Na2Cu2TeO6 (C2/m), neutral vacant Cu site (Vac(Cu)), 33-atom cell, from the pure elements | PET-OMat-S (machine-learned potential) | formation energy: 1.53 eV
(001) β-gallium oxide surface, 5.6 Å film | r2SCAN+D3(BJ) | electron affinity χ: 5.01 eV; vs experiment: Ga2O3 (C2/m): electron affinity 4 eV (approximate)
(11-20) CdInAlO4 surface (R3m), 8.4 Å film | DFT (PBEsol) (remark: doubtful: it includes the strain energy of another functional's geometry) | surface energy per unit area: 0.96 J m-2
IrPt (R-3m), neutral vacant Ir site (Vac(Ir)), 32-atom cell | DFT (PBEsol) | electronic DOS in a window of about ±0.4 eV centered on the Fermi energy: 1.306 states/eV per atom
PdCrO2 (C2/m), neutral interstitial B (B(i)), 32-atom cell | DFT-LDA | total magnetic moment per cell: 0.045 μ_B | maximum local spin moment: 1.951 μ_B
WMoSe4 (Pmma), nanosheet, 2 layers | r2SCAN meta-GGA | electron effective mass m*: 0.67 mₑ
(100) RuIr surface (C2/m), 13.2 Å film | r2SCAN meta-GGA | electronic DOS in a window of about ±0.2 eV centered on the Fermi energy: 1.010 states/eV per atom
(010) ScNbSi2 surface (Pmn21), 6.9 Å film | DFT (PBE) | surface energy per unit area: 1.80 J m-2
TiC (P63/mmc), (0001) surface, 17.2 Å film | rVV10 (remark: doubtful: it includes the strain energy of another functional's geometry) | surface energy per unit area: 1.94 J m-2; vs experiment: TiC (Fm-3m): mean surface energy 1.19 J/m² (face)
(001) PdNiGe surface (P4/nmm), 18.6 Å film | r2SCAN meta-GGA | surface energy per unit area: 1.17 J m-2
AlGa7Te4Se4, nanosheet | PBE0@PBE | computed Eg: 2.64 eV
TiVO4 (I-4m2) | PET-OMat-S (machine-learned potential) | C11: 109.3 GPa | C12: 329.0 GPa | C13: 128.9 GPa | C33: 189.2 GPa | C44: 45.08 GPa